First-principles data

compound & space group & case & theory & remark & total energy minus that of the P3m1 configuration in which 20% of pairs are unlike [meV/atom] \\
\hline
Ge2SbGaTe5 & P3m1, no. 156 & P3m1 order with 10% unlike pairs & GGA-PBE & doubtful: it includes the strain energy of another functional's geometry & 7.851 \\
ordered In0.5Ga0.25Al0.25N & P3m1, no. 156 & P3m1 order with 10% unlike pairs & GFN1-xTB (tight binding) & - & 26.65 \\